Simulation summary

With scalar-relativistic Hartree-Fock, we obtain for the He + Se system (two neutral atoms in free space) (lowest electronic state found, head-on collision, vs. center-of-mass energy) (remark: not checked against measurements) an apsis of the collision at 1 eV of 1.973 angstrom, an apsis of the collision at 3 eV of 1.482 angstrom, an apsis of the collision at 10 eV of 1.060 angstrom, an apsis of the collision at 30 eV of 0.826 angstrom, an apsis of the collision at 100 eV of 0.596 angstrom and an apsis of the collision at 300 eV of 0.3952 angstrom.
Calculations on the Mg + Cd system (two neutral atoms in free space) (lowest electronic state found, head-on collision, vs. center-of-mass energy) with scalar-relativistic r²SCAN (remark: not checked against measurements) yield an apsis of the collision at 1 eV of 2.316 angstrom, an apsis of the collision at 3 eV of 1.993 angstrom, an apsis of the collision at 10 eV of 1.607 angstrom, an apsis of the collision at 30 eV of 1.292 angstrom, an apsis of the collision at 100 eV of 1.006 angstrom and an apsis of the collision at 300 eV of 0.757 angstrom.
With scalar-relativistic Hartree-Fock, we obtain for the Y + Rh system (two neutral atoms in free space) (lowest electronic state found, head-on collision, vs. center-of-mass energy) (remark: not checked against measurements) an apsis of the collision at 1 eV of 1.923 angstrom, an apsis of the collision at 3 eV of 1.758 angstrom, an apsis of the collision at 10 eV of 1.566 angstrom, an apsis of the collision at 30 eV of 1.367 angstrom, an apsis of the collision at 100 eV of 1.126 angstrom and an apsis of the collision at 300 eV of 0.908 angstrom.
Calculations on an isolated pair of neutral Si and Xe atoms (lowest electronic state found, head-on collision, by centre-of-mass energy) with scalar-relativistic PBE0 (remark: not checked against measurements) yield an apsis of the collision at 1000 eV of 0.565 angstrom and an apsis of the collision at 3000 eV of 0.378 angstrom.
Calculations on the Rh + Pb system (two neutral atoms in free space) (lowest electronic state found, head-on collision, vs. center-of-mass energy) with scalar-relativistic CCSD(T) (remark: not checked against measurements; lacks spin-orbit coupling, which matters here) yield an apsis of the collision at 1 eV of 1.954 angstrom, an apsis of the collision at 3 eV of 1.881 angstrom, an apsis of the collision at 10 eV of 1.728 angstrom, an apsis of the collision at 30 eV of 1.528 angstrom, an apsis of the collision at 100 eV of 1.263 angstrom and an apsis of the collision at 300 eV of 1.007 angstrom.
With scalar-relativistic Hartree-Fock, we obtain for the Cl + Os system (two neutral atoms in free space) (lowest electronic state found, head-on collision, vs. center-of-mass energy) (remark: not checked against measurements) an apsis of the collision at 300 eV of 0.833 angstrom, an apsis of the collision at 1000 eV of 0.596 angstrom and an apsis of the collision at 3000 eV of 0.4212 angstrom.
Calculations on an isolated pair of neutral Cr and Ru atoms (lowest electronic state found, head-on collision, by centre-of-mass energy) with scalar-relativistic ωB97M-V (remark: not checked against measurements) yield an apsis of the collision at 1000 eV of 0.595 angstrom and an apsis of the collision at 3000 eV of 0.413 angstrom.
Calculations on the K + Y system (two neutral atoms in free space) (lowest electronic state found, head-on collision, vs. center-of-mass energy) with scalar-relativistic MP2 (remark: not checked against measurements) yield an apsis of the collision at 1 eV of 2.699 angstrom, an apsis of the collision at 3 eV of 2.197 angstrom, an apsis of the collision at 10 eV of 1.769 angstrom, an apsis of the collision at 30 eV of 1.433 angstrom, an apsis of the collision at 100 eV of 1.089 angstrom and an apsis of the collision at 300 eV of 0.816 angstrom.
With scalar-relativistic ωB97M-V, we obtain for the Fe + Ag system (two neutral atoms in free space) (lowest electronic state found, head-on collision, vs. center-of-mass energy) (remark: not checked against measurements) an apsis of the collision at 1000 eV of 0.606 angstrom and an apsis of the collision at 3000 eV of 0.4299 angstrom.
With scalar-relativistic MP2, we obtain for the K + Tl system (two neutral atoms in free space) (lowest electronic state found, head-on collision, vs. center-of-mass energy) (remark: not checked against measurements) an apsis of the collision at 300 eV of 0.880 angstrom, an apsis of the collision at 1000 eV of 0.637 angstrom and an apsis of the collision at 3000 eV of 0.4467 angstrom.
With scalar-relativistic Hartree-Fock, we obtain for an isolated pair of neutral K and Zr atoms (lowest electronic state found, head-on collision, by centre-of-mass energy) (remark: not checked against measurements) an apsis of the collision at 1 eV of 2.633 angstrom, an apsis of the collision at 3 eV of 2.181 angstrom, an apsis of the collision at 10 eV of 1.771 angstrom, an apsis of the collision at 30 eV of 1.436 angstrom, an apsis of the collision at 100 eV of 1.087 angstrom and an apsis of the collision at 300 eV of 0.819 angstrom.
Calculations on the Ne + Lu system (two neutral atoms in free space) (lowest electronic state found, head-on collision, vs. center-of-mass energy) with scalar-relativistic PBE0 (remark: not checked against measurements) yield an apsis of the collision at 1 eV of 2.077 angstrom, an apsis of the collision at 3 eV of 1.758 angstrom, an apsis of the collision at 10 eV of 1.472 angstrom, an apsis of the collision at 30 eV of 1.218 angstrom, an apsis of the collision at 100 eV of 0.934 angstrom and an apsis of the collision at 300 eV of 0.710 angstrom.
Calculations on an isolated pair of neutral Re atoms (lowest electronic state found, head-on collision, by centre-of-mass energy) with scalar-relativistic LDA (remark: not checked against measurements; lacks spin-orbit coupling, which matters here) yield an apsis of the collision at 1 eV of 1.653 angstrom, an apsis of the collision at 3 eV of 1.619 angstrom, an apsis of the collision at 10 eV of 1.530 angstrom, an apsis of the collision at 30 eV of 1.393 angstrom and an apsis of the collision at 100 eV of 1.190 angstrom.
Calculations on the Ga + Tc system (two neutral atoms in free space) (lowest electronic state found, head-on collision, vs. center-of-mass energy) with scalar-relativistic LDA (remark: not checked against measurements) yield an apsis of the collision at 1 eV of 1.767 angstrom, an apsis of the collision at 3 eV of 1.693 angstrom, an apsis of the collision at 10 eV of 1.539 angstrom, an apsis of the collision at 30 eV of 1.331 angstrom, an apsis of the collision at 100 eV of 1.070 angstrom and an apsis of the collision at 300 eV of 0.834 angstrom.
With scalar-relativistic ωB97M-V, we obtain for the Cl + Cs system (two neutral atoms in free space) (lowest electronic state found, head-on collision, vs. center-of-mass energy) (remark: not checked against measurements) an apsis of the collision at 1000 eV of 0.593 angstrom and an apsis of the collision at 3000 eV of 0.4006 angstrom.
With scalar-relativistic MP2, we obtain for the He + Re system (two neutral atoms in free space) (lowest electronic state found, head-on collision, vs. center-of-mass energy) (remark: not checked against measurements; lacks spin-orbit coupling, which matters here) an apsis of the collision at 1 eV of 1.996 angstrom, an apsis of the collision at 3 eV of 1.546 angstrom, an apsis of the collision at 10 eV of 1.166 angstrom, an apsis of the collision at 30 eV of 0.914 angstrom and an apsis of the collision at 100 eV of 0.665 angstrom.
Calculations on the Al + Sn system (two neutral atoms in free space) (lowest electronic state found, head-on collision, vs. center-of-mass energy) with scalar-relativistic CCSD(T) (remark: not checked against measurements) yield an apsis of the collision at 1000 eV of 0.536 angstrom.
Calculations on the Be + As system (two neutral atoms in free space) (lowest electronic state found, head-on collision, vs. center-of-mass energy) with scalar-relativistic CCSD(T) (remark: not checked against measurements) yield an apsis of the collision at 1 eV of 1.622 angstrom, an apsis of the collision at 3 eV of 1.495 angstrom, an apsis of the collision at 10 eV of 1.267 angstrom, an apsis of the collision at 30 eV of 0.993 angstrom, an apsis of the collision at 100 eV of 0.708 angstrom and an apsis of the collision at 300 eV of 0.506 angstrom.
With scalar-relativistic PBE0, we obtain for the Na + Au system (two neutral atoms in free space) (lowest electronic state found, head-on collision, vs. center-of-mass energy) (remark: not checked against measurements) an apsis of the collision at 1 eV of 1.848 angstrom, an apsis of the collision at 3 eV of 1.735 angstrom, an apsis of the collision at 10 eV of 1.526 angstrom, an apsis of the collision at 30 eV of 1.288 angstrom, an apsis of the collision at 100 eV of 1.013 angstrom and an apsis of the collision at 300 eV of 0.771 angstrom.
With scalar-relativistic LDA, we obtain for the K + V system (two neutral atoms in free space) (lowest electronic state found, head-on collision, vs. center-of-mass energy) (remark: not checked against measurements) an apsis of the collision at 1000 eV of 0.4792 angstrom and an apsis of the collision at 3000 eV of 0.319 angstrom.
Calculations on the Cu + Ge system (two neutral atoms in free space) (lowest electronic state found, head-on collision, vs. center-of-mass energy) with scalar-relativistic CCSD(T) (remark: not checked against measurements) yield an apsis of the collision at 1000 eV of 0.562 angstrom.
Calculations on the K + Hg system (two neutral atoms in free space) (lowest electronic state found, head-on collision, vs. center-of-mass energy) with scalar-relativistic CCSD(T) (remark: not checked against measurements) yield an apsis of the collision at 1 eV of 2.576 angstrom, an apsis of the collision at 3 eV of 2.216 angstrom, an apsis of the collision at 10 eV of 1.804 angstrom, an apsis of the collision at 30 eV of 1.459 angstrom, an apsis of the collision at 100 eV of 1.131 angstrom and an apsis of the collision at 300 eV of 0.872 angstrom.
With scalar-relativistic LDA, we obtain for an isolated pair of neutral Be and Pt atoms (lowest electronic state found, head-on collision, by centre-of-mass energy) (remark: not checked against measurements) an apsis of the collision at 300 eV of 0.586 angstrom, an apsis of the collision at 1000 eV of 0.3932 angstrom and an apsis of the collision at 3000 eV of 0.2521 angstrom.
With scalar-relativistic PBE0, we obtain for the S + Ca system (two neutral atoms in free space) (lowest electronic state found, head-on collision, vs. center-of-mass energy) (remark: not checked against measurements) an apsis of the collision at 1000 eV of 0.4492 angstrom and an apsis of the collision at 3000 eV of 0.2907 angstrom.